Simulation summary

Compound & Symmetry & Functional & Result \\
\hline
ZnIrMg$_6$ & I4/mmm & r²SCAN & interband ε2 (3 eV) 10; interband ε2 (5 eV) 2.8 \\
delafossite CuEuO$_2$ & - & r2SCAN+U & interband ε2 (3 eV) 0.04; interband ε2 (5 eV) 2.2 \\
CdCu$_2$Cs$_3$Br$_9$ & P-3m1 & r2SCAN+U+rVV10 & interband ε2 (3 eV) 0.75; interband ε2 (5 eV) 1.0 \\
Al$_2$AuBa & R3m & r²SCAN & interband ε2 (3 eV) 7.6; interband ε2 (5 eV) 4.9 \\
AlEr$_2$ & Pnma & r²SCAN & interband ε2 (0.5 eV) 52; interband ε2 (0.75 eV) 41; interband ε2 (1 eV) 36; interband ε2 (1.25 eV) 34; interband ε2 (1.5 eV) 25; interband ε2 (2 eV) 18 \\
Rh$_2$Mg$_3$Si & Fd-3m & r²SCAN & interband ε2 (3 eV) 16; interband ε2 (5 eV) 5.8 \\
In$_6$Pd$_2$Mg & C2/m & r²SCAN & interband ε2 (3 eV) 9.2; interband ε2 (5 eV) 4.2 \\
Y4CuSe2S & P2/m & r²SCAN & interband ε2 (0.5 eV) 37; interband ε2 (0.75 eV) 30; interband ε2 (1 eV) 24; interband ε2 (1.25 eV) 15; interband ε2 (1.5 eV) 12; interband ε2 (2 eV) 6.9 \\
InZn$_3$Ca$_3$ & C2/m & r²SCAN & interband ε2 (3 eV) 6.1; interband ε2 (5 eV) 4.3 \\
InNb4O5F & P4/mmm & r²SCAN & interband ε2 (3 eV) 10; interband ε2 (5 eV) 8.1 \\
MnP-type MoAs & - & r²SCAN & interband ε2 (0.5 eV) 49; interband ε2 (0.75 eV) 42; interband ε2 (1 eV) 36; interband ε2 (1.25 eV) 31; interband ε2 (1.5 eV) 28; interband ε2 (2 eV) 18 \\
Ca$_2$GeN & Cmcm & r²SCAN & interband ε2 (0.5 eV) 2.0; interband ε2 (0.75 eV) 9.3; interband ε2 (1 eV) 9.3; interband ε2 (1.25 eV) 6.8; interband ε2 (1.5 eV) 5.4; interband ε2 (2 eV) 6.2 \\
hexagonal ZrO & P-62m & r²SCAN & interband ε2 (0.5 eV) 0.01; interband ε2 (0.75 eV) 1.4; interband ε2 (1 eV) 3.2; interband ε2 (1.25 eV) 4.4; interband ε2 (1.5 eV) 10; interband ε2 (2 eV) 22 \\
Ta3CrB8 & P6/mmm & r²SCAN & interband ε2 (0.5 eV) 104; interband ε2 (0.75 eV) 90; interband ε2 (1 eV) 63; interband ε2 (1.25 eV) 36; interband ε2 (1.5 eV) 29; interband ε2 (2 eV) 19 \\
Mn$_3$MoV$_2$ & P4/mmm & r²SCAN & interband ε2 (3 eV) 25; interband ε2 (5 eV) 12 \\
CaLaBi & I4/mmm & r2SCAN+rVV10 & interband ε2 (3 eV) 15; interband ε2 (5 eV) 8.3 \\